Crystal & Symmetry & Case & Method & Remark & Result \\
\hline
geikielite (magnesium titanate) & R-3, #148 & biaxially strained by -1% in the (0001) plane & GGA-PBE & doubtful & hole mass (harmonic mean over directions) 2.529 m_e \\
V2WCrN2 & P4mm & - & PET-OMat-S (machine-learned potential) & - & volume 10.5 Å³/atom \\
CaSn & Cmcm & - & LDA & - & volume 28.3 Å³/atom \\
FeCo$_3$S$_8$ & R-3, #148 & - & PW91 & - & net magnetic moment 0.25 μB/atom \\
InScO$_3$ & P3m1, #156 & biaxially strained by -2.4% in the (11-20) plane & vdW-DF-cx & - & mean electron effective mass 0.36 m_e \\
Ru$_3$Co$_6$Cu$_5$ & P3m1, #156 & uniaxial strain ∥ [0001]: +1% & GGA-PBEsol & - & volume 11.6 Å³/atom \\
Mg$_5$In$_2$ & C2/m, #12 & biaxially strained by +3% in the (100) plane & GGA-PBEsol & doubtful & energy relative to the unstrained cell 8.407 meV/atom \\
MgZn$_3$Se$_4$ & Pmm2, #25 & - & PBE+D3(BJ) & - & transverse speed of sound in a polycrystal 2.157 km/s; elastic Debye temperature 249.0 K \\
tin monoxide & - & two-dimensional (2D) nanosheet & WC & - & electron affinity 2.44 eV \\
Sb$_2$SeTe$_2$ & - & two-dimensional (2D) nanosheet, -3% equibiaxial in-plane strain & HSE06 & doubtful & electron affinity 3.52 eV \\
Sn$_2$HfTiO$_6$ & I4mm, #107 & under 4 GPa & GGA-PBEsol & - & volume 12.8 Å³/atom \\
La$_2$ScAlO$_6$ & R-3, #148 & - & revTPSS & - & computed smallest direct gap 4.617 eV \\